Calculated properties

Zr2Co3Al in P63/mmc
functional: r2SCAN
Zr 4d projected DOS at the Fermi level (states/eV per Zr atom): 0.74
Co 3d projected DOS at the Fermi level (states/eV per Co atom): 0.74
Al 3p projected DOS at the Fermi level (states/eV per Al atom): 0.36

TbRuGa3 in Pm-3m, no. 221
functional: r2SCAN
Tb 5d projected DOS at the Fermi level (states/eV per Tb atom): 0.34
Ru 4d projected DOS at the Fermi level (states/eV per Ru atom): 0.67
Ga 4s projected DOS at the Fermi level (states/eV per Ga atom): 0.038
Ga 4p projected DOS at the Fermi level (states/eV per Ga atom): 0.18

Sr4Pd3In in Pmm2, no. 25
functional: r2SCAN
Sr 4d projected DOS at the Fermi level (states/eV per Sr atom): 0.34
Pd 4d projected DOS at the Fermi level (states/eV per Pd atom): 0.11
In 5s projected DOS at the Fermi level (states/eV per In atom): 0.030
In 5p projected DOS at the Fermi level (states/eV per In atom): 0.75

Ag4ZnAl2 in R-3m, no. 166
functional: r2SCAN
Ag 4d projected DOS at the Fermi level (states/eV per Ag atom): 0.055
Zn 3d projected DOS at the Fermi level (states/eV per Zn atom): 0.009
Al 3p projected DOS at the Fermi level (states/eV per Al atom): 0.47

La4CuSn8 in Pmm2, no. 25
functional: r2SCAN
La 5d projected DOS at the Fermi level (states/eV per La atom): 0.57
La 4f projected DOS at the Fermi level (states/eV per La atom): 0.069
Cu 3d projected DOS at the Fermi level (states/eV per Cu atom): 0.15
Sn 5s projected DOS at the Fermi level (states/eV per Sn atom): 0.030
Sn 5p projected DOS at the Fermi level (states/eV per Sn atom): 0.33

FeNi2Rh3 in Cmmm, no. 65
functional: r2SCAN
Fe 3d projected DOS at the Fermi level (states/eV per Fe atom): 0.43
Ni 3d projected DOS at the Fermi level (states/eV per Ni atom): 0.79
Rh 4d projected DOS at the Fermi level (states/eV per Rh atom): 0.81

Sc3IrZn3Ge2 in P-62m
functional: r2SCAN
Sc 3d projected DOS at the Fermi level (states/eV per Sc atom): 0.66
Ir 5d projected DOS at the Fermi level (states/eV per Ir atom): 0.39
Zn 3d projected DOS at the Fermi level (states/eV per Zn atom): 0.017
Ge 4s projected DOS at the Fermi level (states/eV per Ge atom): 0.008
Ge 4p projected DOS at the Fermi level (states/eV per Ge atom): 0.26

Ti3Nb2B6 in Cmmm, no. 65
functional: r2SCAN
Ti 3d projected DOS at the Fermi level (states/eV per Ti atom): 0.56
Nb 4d projected DOS at the Fermi level (states/eV per Nb atom): 0.58
B 2p projected DOS at the Fermi level (states/eV per B atom): 0.062

BaSr12 in I4/m, no. 87
functional: r2SCAN
Ba 5d projected DOS at the Fermi level (states/eV per Ba atom): 0.91
Sr 4d projected DOS at the Fermi level (states/eV per Sr atom): 0.55

Sc4HfCo5 in P4/mmm, no. 123
functional: r2SCAN
Sc 3d projected DOS at the Fermi level (states/eV per Sc atom): 0.27
Hf 5d projected DOS at the Fermi level (states/eV per Hf atom): 0.37
Co 3d projected DOS at the Fermi level (states/eV per Co atom): 0.16

SrNiGe in C2/m, no. 12
functional: r2SCAN
Sr 4d projected DOS at the Fermi level (states/eV per Sr atom): 0.34
Ni 3d projected DOS at the Fermi level (states/eV per Ni atom): 0.58
Ge 4s projected DOS at the Fermi level (states/eV per Ge atom): 0.029
Ge 4p projected DOS at the Fermi level (states/eV per Ge atom): 0.53

Mg3PdIn2 in Cmmm, no. 65
functional: r2SCAN
Pd 4d projected DOS at the Fermi level (states/eV per Pd atom): 0.12
In 5s projected DOS at the Fermi level (states/eV per In atom): 0.11
In 5p projected DOS at the Fermi level (states/eV per In atom): 0.40

MnPt5 in P-62m, no. 189
functional: r2SCAN
Mn 3d projected DOS at the Fermi level (states/eV per Mn atom): 0.32
Pt 5d projected DOS at the Fermi level (states/eV per Pt atom): 1.47

Ti3NbGa2 in P-3m1, no. 164
functional: r2SCAN
Ti 3d projected DOS at the Fermi level (states/eV per Ti atom): 0.91
Nb 4d projected DOS at the Fermi level (states/eV per Nb atom): 0.81
Ga 4s projected DOS at the Fermi level (states/eV per Ga atom): 0.014
Ga 4p projected DOS at the Fermi level (states/eV per Ga atom): 0.15

ThMn12 in I-4m2, no. 119
functional: r2SCAN
Th 6d projected DOS at the Fermi level (states/eV per Th atom): 1.75
Th 5f projected DOS at the Fermi level (states/eV per Th atom): 0.21
Mn 3d projected DOS at the Fermi level (states/eV per Mn atom): 0.44

CuAuGe in P4/nmm, no. 129
functional: r2SCAN
Cu 3d projected DOS at the Fermi level (states/eV per Cu atom): 0.11
Au 5d projected DOS at the Fermi level (states/eV per Au atom): 0.12
Ge 4s projected DOS at the Fermi level (states/eV per Ge atom): 0.075
Ge 4p projected DOS at the Fermi level (states/eV per Ge atom): 0.52

MnSi4P4 in P1, no. 1
functional: r2SCAN
Mn 3d projected DOS at the Fermi level (states/eV per Mn atom): 1.06
Si 3p projected DOS at the Fermi level (states/eV per Si atom): 0.060
P 3p projected DOS at the Fermi level (states/eV per P atom): 0.046

LaTa4O12 in Im-3m, no. 229
functional: r2SCAN
La 5d projected DOS at the Fermi level (states/eV per La atom): 0.006
La 4f projected DOS at the Fermi level (states/eV per La atom): 0.014
Ta 5d projected DOS at the Fermi level (states/eV per Ta atom): 0.006
O 2p projected DOS at the Fermi level (states/eV per O atom): 0.27

MgPd15Cu4 in P4/mmm, no. 123
functional: r2SCAN
Pd 4d projected DOS at the Fermi level (states/eV per Pd atom): 1.22
Cu 3d projected DOS at the Fermi level (states/eV per Cu atom): 0.16

Sc3Cu2Zn in P-3m1
functional: r2SCAN
Sc 3d projected DOS at the Fermi level (states/eV per Sc atom): 0.81
Cu 3d projected DOS at the Fermi level (states/eV per Cu atom): 0.11
Zn 3d projected DOS at the Fermi level (states/eV per Zn atom): 0.014

Ca3Mg2Al9 in Immm, no. 71
functional: r2SCAN
Ca 3d projected DOS at the Fermi level (states/eV per Ca atom): 0.40
Al 3p projected DOS at the Fermi level (states/eV per Al atom): 0.29

Na3Sc2PaS6 in C2/m, no. 12
functional: r2SCAN
Sc 3d projected DOS at the Fermi level (states/eV per Sc atom): 1.17
Pa 6d projected DOS at the Fermi level (states/eV per Pa atom): 0.42
Pa 5f projected DOS at the Fermi level (states/eV per Pa atom): 1.75
S 3p projected DOS at the Fermi level (states/eV per S atom): 0.046

Ni2PdGa2 in P4/mbm
functional: r2SCAN
Ni 3d projected DOS at the Fermi level (states/eV per Ni atom): 0.64
Pd 4d projected DOS at the Fermi level (states/eV per Pd atom): 0.25
Ga 4s projected DOS at the Fermi level (states/eV per Ga atom): 0.035
Ga 4p projected DOS at the Fermi level (states/eV per Ga atom): 0.31

Sc5Mg4Zr in P4/mmm, no. 123
functional: r2SCAN
Sc 3d projected DOS at the Fermi level (states/eV per Sc atom): 1.28
Zr 4d projected DOS at the Fermi level (states/eV per Zr atom): 1.12

V6CrAl in Amm2
functional: r2SCAN
V 3d projected DOS at the Fermi level (states/eV per V atom): 1.18
Cr 3d projected DOS at the Fermi level (states/eV per Cr atom): 1.02
Al 3p projected DOS at the Fermi level (states/eV per Al atom): 0.30

BaCu2Sn in R-3m, no. 166
functional: r2SCAN
Ba 5d projected DOS at the Fermi level (states/eV per Ba atom): 0.60
Cu 3d projected DOS at the Fermi level (states/eV per Cu atom): 0.068
Sn 5s projected DOS at the Fermi level (states/eV per Sn atom): 0.032
Sn 5p projected DOS at the Fermi level (states/eV per Sn atom): 0.30

Nb12SnSb3 in Pmmm, no. 47
functional: r2SCAN
Nb 4d projected DOS at the Fermi level (states/eV per Nb atom): 0.89
Sn 5s projected DOS at the Fermi level (states/eV per Sn atom): 0.021
Sn 5p projected DOS at the Fermi level (states/eV per Sn atom): 0.15
Sb 5s projected DOS at the Fermi level (states/eV per Sb atom): 0.015
Sb 5p projected DOS at the Fermi level (states/eV per Sb atom): 0.086

Zr2Cu2Zn15 in R-3m, no. 166
functional: r2SCAN
Zr 4d projected DOS at the Fermi level (states/eV per Zr atom): 1.05
Cu 3d projected DOS at the Fermi level (states/eV per Cu atom): 0.067
Zn 3d projected DOS at the Fermi level (states/eV per Zn atom): 0.007

La4Sb2N in I4/mmm, no. 139
functional: r2SCAN+rVV10
La 5d projected DOS at the Fermi level (states/eV per La atom): 0.86
La 4f projected DOS at the Fermi level (states/eV per La atom): 0.098
Sb 5s projected DOS at the Fermi level (states/eV per Sb atom): 0.005
Sb 5p projected DOS at the Fermi level (states/eV per Sb atom): 0.094
N 2p projected DOS at the Fermi level (states/eV per N atom): 0.068

Y3As2S in Immm, no. 71
functional: r2SCAN
Y 4d projected DOS at the Fermi level (states/eV per Y atom): 0.40
As 4s projected DOS at the Fermi level (states/eV per As atom): 0.002
As 4p projected DOS at the Fermi level (states/eV per As atom): 0.078
S 3p projected DOS at the Fermi level (states/eV per S atom): 0.049

Cr2FeIr8 in C2/m, no. 12
functional: r2SCAN
Cr 3d projected DOS at the Fermi level (states/eV per Cr atom): 0.76
Fe 3d projected DOS at the Fermi level (states/eV per Fe atom): 0.65
Ir 5d projected DOS at the Fermi level (states/eV per Ir atom): 0.70

La2PdAu in Amm2, no. 38
functional: r2SCAN
La 5d projected DOS at the Fermi level (states/eV per La atom): 1.24
La 4f projected DOS at the Fermi level (states/eV per La atom): 0.13
Pd 4d projected DOS at the Fermi level (states/eV per Pd atom): 0.11
Au 5d projected DOS at the Fermi level (states/eV per Au atom): 0.064